{"compound": "F-terminated m-HfO2(-111) (18.3 F nm⁻²)", "system": "C atom (bonded to 2 H, C and Zn; C-C 1.53 Å, C-Zn 1.92 Å) of intact adsorbed ZnEt2, coverage 0.76 × 10¹⁴ cm⁻²", "method": "PBEsol ΔSCF on r2SCAN+rVV10 geometries", "remark": "not checked against measurements; the surface is metastable, as it has a lower form; a bond of the surface opens", "ΔEB(C 1s) vs. C bonded to 2 H, C and Zn in the free ZnEt2 molecule [eV]": -0.42}
{"compound": "amorphous SiO2 with a surface OH density of 4.1 nm⁻²", "system": "C atom (in a molecule with no bond to the surface; bonded to 2 H and 2 C; one of 2 alike) of intact adsorbed BuPO3H2, coverage 0.69 × 10¹⁴ cm⁻²", "method": "r2SCAN ΔSCF on r2SCAN+rVV10 geometries", "remark": "not checked against measurements; one small patch, and a learned potential made the glass; the surface is metastable, as it has a lower form", "core-level C 1s binding-energy shift (relative to C bonded to 2 H and 2 C in gaseous BuPO3H2, a mean over 2 such atoms) [eV]": -0.74, "initial-state part of the C 1s shift (relative to C bonded to 2 H and 2 C in gaseous BuPO3H2, a mean over 2 such atoms) [eV]": -0.03, "final-state (screening) part of the C 1s shift (relative to C bonded to 2 H and 2 C in gaseous BuPO3H2, a mean over 2 such atoms) [eV]": -0.71}
{"compound": "bare monoclinic ZrO2(-111)", "system": "C atom (bonded to H and 2 C; one of 4 alike) of intact adsorbed MgCp2, coverage 0.75 per nm²", "method": "r2SCAN ΔSCF on r2SCAN+rVV10 geometries", "remark": "not checked against measurements; partly dissociated, with a bond stretched by over 18%", "C 1s binding energy minus that of C bonded to H, 2 C and Mg in gaseous MgCp2 [eV]": -0.91, "initial-state part of the C 1s binding-energy shift relative to C bonded to H, 2 C and Mg in gas-phase MgCp2 [eV]": 0.51, "screening-induced part of the C 1s core-level shift relative to the C bonded to H, 2 C and Mg in free MgCp2 molecules [eV]": -1.42}
{"compound": "amorphous Al2O3 with a surface OH density of 7.2 nm⁻²", "system": "C atom (bonded to 3 H and C; one of 6 alike) of intact adsorbed W(NtBu)2(NMe2)2, coverage 0.45 × 10¹⁴ cm⁻²", "method": "HSE06 ΔSCF on r2SCAN+rVV10 geometries", "remark": "not checked against measurements; one small patch, and a learned potential made the glass; the surface is metastable, as it has a lower form; at best metastable, as a reacted form is lower", "core-level C 1s binding-energy shift (relative to C bonded to 3 H and C in gaseous W(NtBu)2(NMe2)2) [eV]": 0.06}
{"compound": "dimerized (100) surface of Si0.5Ge0.5 with (2×1) periodicity and one hydrogen atom adsorbed on each dimer atom", "system": "C atom (in C6H18N3Zr; bonded to 3 H and N; one of 6 alike) of the adsorbed product of the step Si-H* + Zr(NMe2)4 → Si-Zr(NMe2)3* + HNMe2, coverage 0.82 × 10¹⁴ cm⁻²", "method": "HSE06 ΔSCF on r2SCAN+rVV10 geometries", "remark": "not checked against measurements; one random arrangement of the alloy; the product may have lower forms", "carbon 1s core-level binding-energy shift relative to gas-phase TDMAZ C bonded to 3 H and N, averaged over 8 atoms [eV]": -0.03}
{"compound": "clean (0001) surface of β-Si3N4", "system": "C atom (bonded to 3 H and N; one of 8 alike) of intact adsorbed Zr(NMe2)4, coverage 0.67 × 10¹⁴ cm⁻²", "method": "r2SCAN ΔSCF on r2SCAN+rVV10 geometries", "remark": "not checked against measurements; the surface is metastable, as it has a lower form; partly dissociated, with a bond stretched by over 18%", "carbon 1s core-level binding-energy shift relative to gas-phase TDMAZ C bonded to 3 H and N, averaged over 8 atoms [eV]": 0.38, "initial-state part of the C 1s shift (relative to C bonded to 3 H and N in gaseous Zr(NMe2)4, a mean over 8 such atoms) [eV]": 1.38, "screening contribution to the C 1s CLS vs. C bonded to 3 H and N in gas-phase tetrakis(dimethylamido)zirconium, mean of 8 such atoms [eV]": -1.00}
{"compound": "hydroxylated hexagonal La2O3(0001) with a surface OH concentration of 10.0 × 10¹⁴ cm⁻²", "system": "C atom (bonded to H and 2 C) of intact adsorbed hexafluoroacetylacetone (enol), coverage 0.83 × 10¹⁴ cm⁻²", "method": "r2SCAN ΔSCF on r2SCAN+rVV10 geometries", "remark": "not checked against measurements; one of several forms of this termination; the surface is metastable, as it has a lower form; a bond of the surface opens; a little less sure, as it converged slowly", "C 1s core-level shift relative to C bonded to H and 2 C in gas-phase Hhfac [eV]": -3.97, "final-state (screening) part of the C 1s shift (relative to C bonded to H and 2 C in gaseous Hhfac) [eV]": -1.36}
{"compound": "bare wurtzite ZnO(10-10)", "system": "C atom (in C3H7O; bonded to 3 H and C; one of 2 alike) of the adsorbed product of the step Ti(OiPr)4 → Ti(OiPr)3* + OiPr*, coverage 0.75 per nm²", "method": "r2SCAN ΔSCF on r2SCAN+rVV10 geometries", "remark": "not checked against measurements; the product may have lower forms", "core-level C 1s binding-energy shift (relative to C bonded to 3 H and C in gaseous Ti(OiPr)4) [eV]": -0.31, "initial-state part of the C 1s shift (relative to C bonded to 3 H and C in gaseous Ti(OiPr)4) [eV]": 0.63, "final-state (screening) part of the C 1s shift (relative to C bonded to 3 H and C in gaseous Ti(OiPr)4) [eV]": -0.94}
{"compound": "bare Ge(100), with buckled dimers (p(2×2))", "system": "C atom (in C5H5; bonded to H and 2 C; C-C 1.36 to 1.45 Å; one of 2 alike) of the adsorbed product of the step MgCp2 → Mg(C5H5)* + C5H5*, coverage 0.78 per nm²", "method": "PBEsol ΔSCF on r2SCAN+rVV10 geometries", "remark": "not checked against measurements; the product may have lower forms", "C 1s binding energy minus that of C bonded to H, 2 C and Mg in gaseous MgCp2 [eV]": -1.22}
{"compound": "hydroxylated anatase TiO2 (001) facet with 4.7 singly coordinated OH groups per nm²", "system": "C atom (bonded to 3 H and N; one of 2 alike) of intact adsorbed HNMe2, coverage 0.78 × 10¹⁴ cm⁻²", "method": "PBEsol ΔSCF on r2SCAN+rVV10 geometries", "remark": "not checked against measurements; the real surface's full reconstruction is left out; at best metastable, as a reacted form is lower", "ΔBE(C 1s) relative to C bonded to 3 H and N in HNMe2(g) [eV]": -0.27}